Compound, Space group, System, Functional, Result
Hf2ReS3Se3, Cm, +1% biaxial strain in the (001) plane, HSE06+D3(BJ), electronic density of states near the Fermi level (within about 0.2 eV) 0.106 states/eV per atom; strain energy 1.511 meV atom⁻¹; average in-plane stress (tensile positive) 1.173 GPa
AuPd3, Cmmm, -, r2SCAN, average volume per atom 15.6 A^3/atom